Compound & Symmetry & System & experiment & Theory & Remark & Static dielectric constant \\
\hline
FHLa2SSe & P3m1 & m/n superlattice, m = 1, n = 1 & - & r2SCAN meta-GGA & - & 16.7 \\
Cl2LiO4Sb3 & Amm2 & - & - & DFT (PBEsol) & - & 36.9 \\
aluminum antimonate & P2/c & - & AlSbO4 (P42/mnm): static permittivity = 6.3 (ceramic, at 4 GHz) & r2SCAN meta-GGA & - & 10.7 \\
layered perovskite K2O7SrTa2 & - & 6 GPa & - & r2SCAN meta-GGA & - & 30.8 \\
Mg2In3GaO8 & R-3m & -3.6% biaxial strain in the (11-20) plane, other dimensions held & - & DFT (PBEsol) & - & 9.0 \\
Au3NbTe4 & P-43m & under biaxial strain of -2% in the (110) plane & - & r2SCAN meta-GGA & - & 11.0 \\
AlN4Sc2Y & P3m1 & in the Sc2InAlN4 lattice & - & DFT (PBEsol) & - & 12.4 \\
ZnIn2ZrN4 & I-4 & - & - & DFT (PBEsol) & - & 13.2 \\
BaI6K2Sr & R3 & under biaxial strain of -1.5% in the (0001) plane, other dimensions fixed & - & r2SCAN meta-GGA & - & 5.6 \\
MgO2Zn & Pmmn & - & - & DFT-LDA & - & 15.6 \\
Ba4Ge2S7Se & P1 & in the Ba4Si2SeS7 lattice & - & DFT (PBEsol) & - & 15.6 \\
Ag2F6Pt & R-3 & +1.5% [1-100]/[0001] shear strain & - & DFT (PBEsol) & - & 7.3 \\
AcHgIO6 & P312 & under biaxial strain of +3% in the (0001) plane, other dimensions fixed & - & r²SCAN+D3(BJ) & - & 18.0 \\
rhombohedral LaGaO3 & R-3c & +3.6% biaxial strain in the (0001) plane, other dimensions held & unstrained LaGaO3 (distorted perovskite, Pnma): static permittivity = 25 & r2SCAN meta-GGA & - & 46.0 \\
digallium tritelluride & Cm & - & - & r2SCAN meta-GGA & doubtful & 12.1 \\
MgY2ZrN4 & I-42m & on the lattice of MgIn2ZrN4 & - & r2SCAN meta-GGA & - & 10.7 \\